DFT results

Within r2SCAN+rVV10 with HSE06 band edges, tetragonal LaCuOSe (102) deposited on tetragonal BaTiO3 (100) is found to have a VBO (film relative to the substrate) of 2.38 eV and a CBO (film relative to the substrate) of 1.72 eV.
rhombohedral Ba2BiSbO6 (10-11) deposited on hexagonal GaN (10-10) was studied in r2SCAN+rVV10 with HSE06 band edges, where its VBO (film relative to the substrate) equals 0.361 eV and its CBO (film relative to the substrate) equals -0.137 eV.
rhombohedral KPrS2 (0001) deposited on hexagonal WSe2 (0001) was studied in r2SCAN+rVV10 with HSE06 band edges (remark: 4f levels left out), where its VBO (film relative to the substrate) equals 0.732 eV and its CBO (film relative to the substrate) equals 2.39 eV.
Within r2SCAN+rVV10 with HSE06 band edges, cubic TaRuSb (110) deposited on orthorhombic GeS (001), fit 2 is found to have a VBO (film relative to the substrate) of -0.0180 eV and a CBO (film relative to the substrate) of -0.460 eV.
Within r2SCAN+rVV10 with HSE06 band edges, tetragonal TbPO4 (100) deposited on cubic ScPtSb (110) (remark: 4f levels left out) is found to have a VBO (film relative to the substrate) of -4.83 eV and a CBO (film relative to the substrate) of 2.30 eV.
Within r2SCAN+rVV10 with HSE06 band edges, P63mc CdS(11-20) on I-42d CuInS2(101) is found to have a VBO (film relative to the substrate) of -0.900 eV and a CBO (film relative to the substrate) of 0.103 eV. In experiments on the interface of CdS with CuInS2 (chalcopyrite), the valence band offset is 0.6 eV (in size, XPS).
cubic LaN (100) deposited on cubic GaP (100), fit 2 was studied in r2SCAN+rVV10 with HSE06 band edges, where its VBO (film relative to the substrate) equals -0.758 eV and its CBO (film relative to the substrate) equals -2.33 eV.
orthorhombic Ag2SO4 (011) deposited on tetragonal BaTiO3 (110) was studied in r2SCAN+rVV10 with HSE06 band edges, where its VBO (film relative to the substrate) equals -0.460 eV and its CBO (film relative to the substrate) equals -0.582 eV.
Within r2SCAN+rVV10 with HSE06 band edges, tetragonal CdGeAs2 (101) deposited on cubic BN (110) is found to have a VBO (film relative to the substrate) of 2.54 eV and a CBO (film relative to the substrate) of -2.80 eV.
Within r2SCAN+rVV10 with HSE06 band edges, tetragonal MgH2 (110) deposited on monoclinic Ga2O3 (100) is found to have a VBO (film relative to the substrate) of 1.52 eV and a CBO (film relative to the substrate) of 2.23 eV.
Within r2SCAN+rVV10 with HSE06 band edges, I4/mmm CaO2(001) on P3121 Te(10-10) is found to have a VBO (film relative to the substrate) of -1.04 eV and a CBO (film relative to the substrate) of 3.66 eV.
Within r2SCAN+rVV10 with HSE06 band edges, cubic TlCl (110) deposited on cubic Si (110), fit 2 is found to have a VBO (film relative to the substrate) of -1.35 eV and a CBO (film relative to the substrate) of -0.202 eV.
tetragonal BiOI (001) deposited on tetragonal CuInSe2 (110) was studied in r2SCAN+rVV10 with HSE06 band edges, where its VBO (film relative to the substrate) equals -1.53 eV and its CBO (film relative to the substrate) equals -0.259 eV.
Within r2SCAN+rVV10 with HSE06 band edges, trigonal MgO2H2 (0001) deposited on cubic SiC2N4 (111) is found to have a VBO (film relative to the substrate) of -1.01 eV and a CBO (film relative to the substrate) of -0.0345 eV.
P2/c InNbO4(110) on I-42d CuAlS2(110) was studied in r2SCAN+rVV10 with HSE06 band edges, where its VBO (film relative to the substrate) equals -2.49 eV and its CBO (film relative to the substrate) equals -0.754 eV.
Within r2SCAN+rVV10 with HSE06 band edges, tetragonal MgGeP2 (001) deposited on hexagonal K3P (10-11), fit 2 is found to have a VBO (film relative to the substrate) of -0.356 eV and a CBO (film relative to the substrate) of 0.857 eV.
Within r2SCAN+rVV10 with HSE06 band edges, monoclinic HfSe3 (10-1) deposited on tetragonal AlInAs2 (100) [zincblende (110)] is found to have a VBO (film relative to the substrate) of 1.24 eV and a CBO (film relative to the substrate) of 0.666 eV.
Within r2SCAN+rVV10 with HSE06 band edges, hexagonal BN (0001) deposited on monoclinic BiVO4 (110) is found to have a VBO (film relative to the substrate) of -0.120 eV and a CBO (film relative to the substrate) of 2.26 eV.
hexagonal WSe2 (0001) deposited on cubic Rb2O (111) was studied in r2SCAN+rVV10 with HSE06 band edges, where its VBO (film relative to the substrate) equals -0.0902 eV and its CBO (film relative to the substrate) equals -1.42 eV.
cubic Cu3NbS4 (110) deposited on cubic Si (110), fit 2 was studied in r2SCAN+rVV10 with HSE06 band edges, where its VBO (film relative to the substrate) equals -0.905 eV and its CBO (film relative to the substrate) equals 0.557 eV.
Within r2SCAN+rVV10 with HSE06 band edges, Cmcm InI(111) on Cc Cu2GeSe3(010) is found to have a VBO (film relative to the substrate) of 0.115 eV and a CBO (film relative to the substrate) of 1.05 eV.
Within r2SCAN+rVV10 with HSE06 band edges, trigonal BaMg2P2 (10-11) deposited on orthorhombic BeAl2O4 (100) is found to have a VBO (film relative to the substrate) of 3.18 eV and a CBO (film relative to the substrate) of -3.46 eV.
Within r2SCAN+rVV10 with HSE06 band edges, cubic AgSbF6 (100) deposited on cubic GaN (100) is found to have a VBO (film relative to the substrate) of -2.43 eV and a CBO (film relative to the substrate) of -2.10 eV.
Within r2SCAN+rVV10 with HSE06 band edges, cubic ZnSe (110) deposited on orthorhombic Bi2SiO5 (100) is found to have a VBO (film relative to the substrate) of 1.90 eV and a CBO (film relative to the substrate) of 0.502 eV.
Within r2SCAN+rVV10 with HSE06 band edges, F-43m GaAs(110) on P-4m2 AlInP2(100) [zincblende (110)] is found to have a VBO (film relative to the substrate) of 0.725 eV and a CBO (film relative to the substrate) of -0.156 eV. When the interface of GaAs with In0.5Al0.5P is measured, the valence band offset is 0.62 eV (GaAs's edge is the higher) and the conduction band offset is 0.31 eV (In0.5Al0.5P's edge is the higher).
cubic AlP (110) deposited on cubic PbTe (100), fit 2 was studied in r2SCAN+rVV10 with HSE06 band edges, where its VBO (film relative to the substrate) equals -0.714 eV and its CBO (film relative to the substrate) equals 1.17 eV.
rhombohedral NaLuS2 (0001) deposited on hexagonal WSe2 (0001) was studied in r2SCAN+rVV10 with HSE06 band edges, where its VBO (film relative to the substrate) equals 0.896 eV and its CBO (film relative to the substrate) equals 2.73 eV.
cubic InP (110) deposited on rhombohedral NaYS2 (10-14) was studied in r2SCAN+rVV10 with HSE06 band edges, where its VBO (film relative to the substrate) equals 1.17 eV and its CBO (film relative to the substrate) equals -0.632 eV.
monoclinic Nb2O5 (001) deposited on hexagonal BaAgSb (10-12) was studied in r2SCAN+rVV10 with HSE06 band edges, where its VBO (film relative to the substrate) equals -4.28 eV and its CBO (film relative to the substrate) equals -0.529 eV.
orthorhombic LaYO3 (110) deposited on tetragonal AlInP2 (100) [zincblende (110)], fit 2 was studied in r2SCAN+rVV10 with HSE06 band edges, where its VBO (film relative to the substrate) equals -1.74 eV and its CBO (film relative to the substrate) equals 2.42 eV.
trigonal SrMg2As2 (0001) deposited on cubic AlSb (111)A, fit 2 was studied in r2SCAN+rVV10 with HSE06 band edges, where its VBO (film relative to the substrate) equals -0.568 eV and its CBO (film relative to the substrate) equals -0.264 eV.
Within r2SCAN+rVV10 with HSE06 band edges, Pnma LaLuO3(100) on I-42m Cu2CdSiTe4(110) is found to have a VBO (film relative to the substrate) of -1.87 eV and a CBO (film relative to the substrate) of 3.55 eV.